At the LAK on r2SCAN geometries level, an H atom (neighbours Zn at 1.81 Å (which has 4 O), Zn at 1.94 Å (4 O); nearest O at 2.32 and 2.58 Å) with the most spin in its sphere at interstitial H (charge 0; as H on metal; nearest metals Zn at 1.8 Å, Zn at 1.9 Å, Ga at 2.5 Å, Zn at 2.8 Å and Ga at 3.2 Å) in amorphous InGaZnO4 (cooled at 3 K/ps) (remark: a learned potential made the glass; the structure isn't a minimum in HSE06; this form is never the stable one in HSE06) shows a net s spin on the atom (in its PAW sphere) of 0.200 electrons.